Simulation summary

Compound  Space group  System  Method  Remark  Result  observed
B2 GaRh  -  neutral Rh_Ga defect, 32 atoms/cell  DFT (r2SCAN)  -  density of states within about 0.4 eV of the Fermi level 0.395 states/eV per atom  -
Mg2ZnN2  C2/m  neutral Mg-on-Zn antisite, 40-atom cell, from the pure elements  DFT (r2SCAN)  -  defect formation energy -0.92 eV  -
Ba2LaRuS3O3  Fmm2  -  DFT (r2SCAN)  -  mean distance from S to its nearest neighbour 2.404 Å  -
PtSi  I4/mcm, tetragonal  -  r²SCAN+SOC  -  density of states within about 0.2 eV of the Fermi level 0.165 states/eV per atom  -
Ti5Ru4Rh  P4/mmm  (110) surface, 4.3 Å film  DFT-PBEsol  -  surface energy 2.47 J/m2  -
As₂Co₂CuO₈(001)  P1̄, triclinic  t_film = 12.4 Å  DFT (r2SCAN)  -  largest spin moment on one atom 2.641 μB  -
CoFeTe₄  P2/m, monoclinic  sheet, 2-layer-thick film  r²SCAN+rVV10  -  net moment 0.32 μB/atom  -
C₃NbW₂  P6̄m2, hexagonal  N_C defect (next to 6 W), sublattice concentration 1/12  DFT-PBEsol  -  substitution energy -1.57 eV  -
Bi4YIn3O12  P1  -  DFT (r2SCAN)  -  onset of strong absorption (10 per μm) 3.654 eV; reflectance at 589 nm 17.47 %; refractive index at 589 nm 2.437; extinction coefficient at 589 nm 0.000; refractive index at 193 nm 2.102; extinction coefficient at 193 nm 1.471  -
AgMgSr(100)  P4/nmm, tetragonal  t_film = 9.1 Å  hybrid DFT (HSE06)  doubtful: it includes the strain energy of another functional's geometry  surface energy 0.57 J/m2  -
ZnMoO4  C2/c  -  DFT-PBEsol  -  onset of strong absorption (10 per μm) 3.034 eV; reflectance at 589 nm 22.79 %; refractive index at 589 nm 2.827; extinction coefficient at 589 nm 0.000; refractive index at 193 nm 2.136; extinction coefficient at 193 nm 1.056  -
AgAl₅Co₂NiRh  Amm2, orthorhombic  -  DFT-PBEsol  -  volume 12.6 Å³/atom  -
YHf5N6  C2/m  (010) surface, 14.5 Å film  DFT (r2SCAN)  -  surface energy 3.16 J/m2  -
O₃W  Pbcm, orthorhombic  -  PBE0  -  calculated widest gap near the Fermi level 3.415 eV; calculated gap between filled and empty levels 3.415 eV  O3W (phase not stated): band gap = 2.8 eV (indirect, approximate)
Ag₂GaSc₄Zn(112̄0)  R3̄m, rhombohedral  t_film = 9.5 Å  HISS  -  work function 3.84 eV  -
C₄NbTa₂V  R3̄m, rhombohedral  Cr_Nb defect, sublattice concentration 1/4  DFT (r2SCAN)  -  lattice constant a 3.112 Å; lattice constant c 30.22 Å; mean distance from the doped site to its 6 nearest neighbours 2.195 Å; change in volume per atom -0.713 %  -
O₆ScSr₂Zr  P2₁/c, monoclinic  -  DFT-PBEsol  -  energy of formation -3.12 eV/atom  -
FePt2Ni  P4/mmm  In substituting for Fe, 1 in 8  DFT (r2SCAN)  -  density of states within about 0.4 eV of the Fermi level 0.580 states/eV per atom; spin polarisation near the Fermi level -54.13 %; net spin moment of the cell 37.23 μB; largest spin moment on one atom 3.517 μB  -
B2 CuPd  -  Ta_Pd defect, sublattice concentration 1/16  BEEF-vdW  doubtful: it includes the strain energy of another functional's geometry  substitution energy -0.03 eV  -
Au₄Co₃Sc₂  Fmmm, orthorhombic  -  DFT (r2SCAN)  -  volume 16.0 Å³/atom  -
Mo₂Nb₂S₁₀W  Cm, monoclinic  sheet, 2-layer-thick film  HSE06+D3(BJ)  -  density of states within about 0.2 eV of the Fermi level 0.233 states/eV per atom  -
In4Ga2Te3Se3  Cm  sheet, 1 layer  rVV10  doubtful  ionization energy 5.39 eV  -
CdMgTe₂(110)  Pmc2₁, orthorhombic  t_film = 15.8 Å  MACE-MPA-0+D3(BJ) (machine-learned potential)  -  surface energy 0.36 J/m2  -
Pt₃SSe₃Te₂  Cm, monoclinic  neutral V_Pt defect (next to 5 Se and 1 Te), 27 atoms/cell  r²SCAN+D3(BJ)-ATM  doubtful: the average over energy may be far from the value at the Fermi level itself, and can even change the other way  density of states within about 0.4 eV of the Fermi level 0.237 states/eV per atom  -
Ca₂O₄Sn  Pbam, orthorhombic  Au_Sn defect, sublattice concentration 1/4  DFT-PBEsol  -  net spin moment of the cell 1 μB; largest spin moment on one atom 0.318 μB  -
C₂Mo₃W  P2, monoclinic  neutral Moᵢ defect, 24 atoms/cell  DFT (r2SCAN)  -  largest shift of a host atom 0.718 Å  -
BaGaSnH  P3m1  (11-20) surface, 11.3 Å film  hybrid DFT (HSE06)  -  calculated band gap 0.76 eV  -
BaF₁₀Ga₂Sr  C2, monoclinic  -  DFT-PBEsol  -  mean electron mass 0.60 m_e  -
NbNi₂Si₄Ti  P4mm, tetragonal  -  r²SCAN+rVV10  -  density of states within about 0.4 eV of the Fermi level 0.626 states/eV per atom  -
Cd₄MgS₅  Cm, monoclinic  P_S defect (site 2 of 5), sublattice concentration 1/15  GAM  doubtful  net spin moment of the cell 1 μB  -
LiNbO3-type LiO₃U(112̄0)  -  t_film = 5.4 Å  DFT (r2SCAN)  -  electron affinity 3.08 eV  -
ScRu2Bi  Fm-3m  (110) surface, 9.1 Å film  HSE12s+SOC  doubtful: it includes the strain energy of another functional's geometry  surface energy 1.72 J/m2  -